crystal	space group	functional	magnetization M [μB/atom]
rhombohedral Y2Zn2Te	R-3m, rhombohedral	r2SCAN meta-GGA	0.00
CaIn2O4	Pnma	HSEsol	0.00
cubic Ni27GaSi26	Pm-3m, cubic	r2SCAN meta-GGA	0.00
Ag2InGaSe4	I-4	HSE06 hybrid DFT	0.00